{"formula": "monoclinic ZrO2", "sg": "P21/c, no. 14", "case": "fluorine–fluorine complex (FO–FO), charge +1, spin 1/2, on the O site with 3 Zr at a mean 2.09 Å and the O site with 3 Zr at a mean 2.09 Å, about C1 symmetry, nucleus: Zr with 5 O at 2.11 to 2.20 Å and 2 F at 2.21 Å, with the most spin", "xc": "PBEsol on HSE06 geometries", "remark": "hardly checked against measurements for such a metal; much of the isotropic part may be the PAW potential's error; the isotropic part is numerically unsure by about 3 MHz; the orbital term is left out, and may be large; the isotropic part lacks core polarization", "a_iso(⁹¹Zr) [MHz]": 48.6}